First-principles data

crystal	space group	system	theory	remark	result
Ga5P3As2	R3m	-	PET-OMat-S (machine-learned potential)	-	elastic stiffness c44 39.09 GPa
half-Heusler NbFeBi	F-43m	-	r²SCAN	-	elastic stiffness c44 43.63 GPa; ν$_H$ 0.326; longitudinal sound speed in the polycrystalline material 4.747 km/s; v$_t$ (polycrystal) 2.413 km/s; Debye temperature (elastic) 304.9 K
Mo$_2$RhNiAl$_4$	R-3m, no. 166	-	MACE-MPA-0 (machine-learned potential)	-	elastic stiffness c44 32.98 GPa; ν$_H$ 0.364; longitudinal sound speed in the polycrystalline material 5.967 km/s; v$_t$ (polycrystal) 2.760 km/s; Debye temperature (elastic) 385.6 K
MnCo3	P4/mmm	-	PET-OMat-S (machine-learned potential)	-	elastic stiffness c44 129.8 GPa; ν$_H$ 0.286; longitudinal sound speed in the polycrystalline material 5.418 km/s; v$_t$ (polycrystal) 2.967 km/s; Debye temperature (elastic) 437.4 K
ordered Hf$_{0.8}$Zr$_{0.2}$S$_{0.4}$Se$_{1.6}$	P-3m1, no. 164	-	PET-OMAD-S+D3(BJ) (machine-learned potential)	-	elastic stiffness c44 24.07 GPa
Mn$_2$CoPt	P4/mmm, no. 123	-	SevenNet-l3i5 (machine-learned potential)	-	elastic stiffness c44 104.5 GPa; ν$_H$ 0.336; longitudinal sound speed in the polycrystalline material 4.895 km/s; v$_t$ (polycrystal) 2.435 km/s; Debye temperature (elastic) 340.3 K
ordered W$_{0.5}$Mo$_{0.5}$STe	P-6m2, no. 187	-	rVV10	doubtful	elastic stiffness c44 15.05 GPa; ν$_H$ 0.232
AgBiF$_4$	R-3m, no. 166	-	PET-MAD-S 1.6+D3(BJ) (machine-learned potential)	-	elastic stiffness c44 19.38 GPa; ν$_H$ 0.339; longitudinal sound speed in the polycrystalline material 3.869 km/s; v$_t$ (polycrystal) 1.909 km/s; Debye temperature (elastic) 256.8 K
Ag3NbS4	P-43m	-	PBEsol	-	elastic stiffness c44 9.33 GPa; ν$_H$ 0.289; longitudinal sound speed in the polycrystalline material 3.372 km/s; v$_t$ (polycrystal) 1.836 km/s; Debye temperature (elastic) 205.7 K
MoTi	Pm-3m	on the lattice of NbTi	PBEsol	-	elastic stiffness c44 6.23 GPa; ν$_H$ 0.455; longitudinal sound speed in the polycrystalline material 4.502 km/s
PbSi$_5$Ge$_6$	P3m1, no. 156	-	PET-MAD-S 1.6 (machine-learned potential)	-	elastic stiffness c44 34.31 GPa; ν$_H$ 0.264; longitudinal sound speed in the polycrystalline material 5.067 km/s; v$_t$ (polycrystal) 2.869 km/s; Debye temperature (elastic) 334.3 K
HfSi$_5$N$_8$	I-4, no. 82	-	PET-OMat-S (machine-learned potential)	doubtful: the cell is unstable against strain in DFT	elastic stiffness c44 133.0 GPa